Calculations on a (100)-oriented surface of Ca3HfZr2N6 [C2/m] (top layer N, then CaZr, N, N and CaHf, from the bulk band edges) with DFT-HSE06 yield an E_vac − E_CBM of 2.41 eV.
Calculations on the (10-11) surface of Ti2Ru3As2 [R3m] (ending in As over Ru, Ti, Ru, As and Ru, from the bulk band edges) with DFT-r2SCAN yield an E_vac − E_CBM of 3.72 eV.
With DFT-r2SCAN, we obtain for a (10-10)-oriented surface of Y2ScN3 [P-3m1] (top layer YN, then ScN, from the bulk band edges) an E_vac − E_CBM of 2.95 eV.
Calculations on a (0001)-oriented surface of NiIrF6 [P-31c] (top layer half a plane of Ni, then 3 F, from the bulk band edges) with DFT-r2SCAN yield an E_vac − E_CBM of 7.58 eV.
With r2SCAN+U, we obtain for the (11-1) surface of Fe(SO4)F [C2/c] (ending in O over S, O and 2 O, from the bulk band edges) an E_vac − E_CBM of 7.50 eV.
Calculations on a (101)-oriented surface of Sr3Cu2Fe2O5S2 [I4/mmm] (top layer half a plane of Sr, then O, from the bulk band edges) with DFT-r2SCAN yield an E_vac − E_CBM of 2.28 eV.
With r2SCAN+U, we obtain for a (001)-oriented surface of Co(BF4)F [C2/c] (top layer half a plane of Co, then F, from the bulk band edges) an E_vac − E_CBM of 4.20 eV.
With DFT-r2SCAN, we obtain for a (21-34)-oriented surface of Ca3MoO6 [R-3] (top layer Ca, then CaO3, from the bulk band edges) an E_vac − E_CBM of 2.59 eV.